DFT results

r2SCAN gives neutral H at an interstitial site (H_i) in Ni4CuIn (F-43m, cubic) (24-atom cell, from the pure elements) (remark: not the ground state; doubtful) an energy of formation of 0.1 eV.